DFT results

When Cd_Ag (site 1 of 3) in intermetallic Pt₃Ag₅ (space group R-3m, No. 166) (1 out of 20) is calculated with HSE12s, the electronic density of states near the Fermi level (within about 0.4 eV) is 0.297 states/eV per atom.
When Ba_Ca (12-fold site) in intermetallic Ca₃Zn₂Ga₉ (space group C2/m, No. 12) (1 out of 6) is calculated with optB88-vdW (remark: doubtful: it includes the strain energy of another functional's geometry), the ΔE_sub is 0.10 eV.
We ran PBEsol on the (001) surface of Hf2TiN2 (space group C2/m) (11.3 Å film) and found that its vacuum work function is 3.13 eV.
When a neutral Sr vacancy (9-fold site) in BaSr3Pd (space group I4mm) (25-atom cell) is calculated with PBEsol, the electronic density of states near the Fermi level (within about 0.4 eV) is 0.808 states/eV per atom.
We ran r2SCAN on intermetallic NbCu₂ (space group P6/mmm, No. 191) and found that its unit cell dimension a is 4.262 Å and its c is 2.572 Å.
When Li_Pd in intermetallic Y₃PdAg₂ (space group P-3m1, No. 164) (1 out of 6) is calculated with optPBE-vdW, the electronic density of states near the Fermi level (within about 0.4 eV) is 0.752 states/eV per atom.
We ran r2SCAN on the tantalum tungsten nitride TaWN (space group P4/nmm, No. 129) and found that its unit cell dimension a is 3.080 Å and its c is 7.856 Å.
When intermetallic SrGa₂Al (space group Pnma, No. 62) is calculated with rev-vdW-DF2, the electronic density of states near the Fermi level (within about 0.4 eV) is 0.303 states/eV per atom.